* La2Pd6Al (space group P-3m1): DFT (PBEsol) lowest optical phonon at the zone centre (negative if imaginary) 78.44 cm⁻¹
* Ba2GeO2Te2 (space group P21/m): DFT (PBEsol) lowest optical phonon at the zone centre (negative if imaginary) 36.29 cm⁻¹
* Pd8SnAs2 (space group P-1): DFT (PBEsol) lowest optical phonon at the zone centre (negative if imaginary) 64.04 cm⁻¹
* CaPt2In (space group P63/mmc): DFT (PBEsol) lowest optical phonon at the zone centre (negative if imaginary) 52.32 cm⁻¹
* Ta2AuAl (space group P4/mmm): DFT (PBEsol) lowest optical phonon at the zone centre (negative if imaginary) 91.49 cm⁻¹
* GaAl2BN4 (space group I-4): DFT (PBEsol) lowest optical phonon at the zone centre (negative if imaginary) 281.7 cm⁻¹
* YS2 (space group P21/c): PET-MAD-S 1.6 (machine-learned potential) lowest optical phonon at the zone centre (negative if imaginary) 84.66 cm⁻¹
* CdSnCl6 (space group R-3): DFT (PBEsol) lowest optical phonon at the zone centre (negative if imaginary) 62.25 cm⁻¹, mean electronic relative permittivity 4.175, long-wavelength refractive index (mean over directions) 2.043
* Ba2AuP (space group R3m): DFT (PBEsol) lowest optical phonon at the zone centre (negative if imaginary) 53.66 cm⁻¹
* Ga4AlPSb4 (space group R3m): PET-OMAD-S (machine-learned potential) lowest optical phonon at the zone centre (negative if imaginary) 32.15 cm⁻¹
* Nb2Mo (space group I4/mmm): MACE-MPA-0 (machine-learned potential) lowest optical phonon at the zone centre (negative if imaginary) 178.9 cm⁻¹
* In5P3Sb2 (space group C2): DFT (PBEsol) lowest optical phonon at the zone centre (negative if imaginary) 53.65 cm⁻¹
* SnHgS2 (space group R-3m): PET-OMAD-S (machine-learned potential) lowest optical phonon at the zone centre (negative if imaginary) 20.19 cm⁻¹
* ThNAt (space group P4/nmm): rVV10 lowest optical phonon at the zone centre (negative if imaginary) 44.45 cm⁻¹
* Ca3PdAl3Ge2 (space group P-62m): PET-OMAD-S (machine-learned potential) lowest optical phonon at the zone centre (negative if imaginary) 115.5 cm⁻¹
* V3C (space group Cmcm): DFT (PBEsol) lowest optical phonon at the zone centre (negative if imaginary) 201.1 cm⁻¹
* Ta5Ni8 (space group R-3m): EAM (force field) lowest optical phonon at the zone centre (negative if imaginary) -50.41 cm⁻¹
* NiAuIn2 (space group P-3m1): PET-OMat-S (machine-learned potential) lowest optical phonon at the zone centre (negative if imaginary) 91.54 cm⁻¹
* PbSn4S5 (space group I4): DFT (PBEsol) lowest optical phonon at the zone centre (negative if imaginary) 23.77 cm⁻¹
* Ta5W2 (space group R-3m): DFT (PBEsol) lowest optical phonon at the zone centre (negative if imaginary) 110.0 cm⁻¹
* AgCd2GaS4 (space group I-42m): DFT (PBEsol) lowest optical phonon at the zone centre (negative if imaginary) 42.65 cm⁻¹
* WRh3 (space group Pm-3m): PET-OMAD-S (machine-learned potential) lowest optical phonon at the zone centre (negative if imaginary) 109.7 cm⁻¹
* YHfPt4Ga2 (space group P-6m2): PET-OMat-S (machine-learned potential) lowest optical phonon at the zone centre (negative if imaginary) 56.56 cm⁻¹
* Sr4Sb2N (space group I4/mmm): PET-OMat-S (machine-learned potential) lowest optical phonon at the zone centre (negative if imaginary) 65.37 cm⁻¹